According to r²SCAN+U, Br6Cs2KPu in Fm-3m, No. 225 has a computed electronic band gap of 2.0 eV.
According to HSE06, AuF in P21/m has a computed electronic band gap of 0.1 eV.
At the HSE06 level, Bi3GdO16V4 in C222, No. 21 shows a computed electronic band gap of 4.0 eV.
According to HSE06, S5Sc7Si in Cmcm, No. 63 has a computed electronic band gap of 0.0 eV.